{"formula": "ZrPtPdIn", "sg": "Imm2", "xc": "DFT (r2SCAN)", "lattice constant a [Å]": 4.664, "lattice constant b [Å]": 4.659, "lattice constant c [Å]": 6.594, "density [g/cm³]": 11.77, "mean distance to the nearest neighbour [Å]": 2.852, "mean distance from Zr to its 8 nearest neighbours [Å]": 2.855}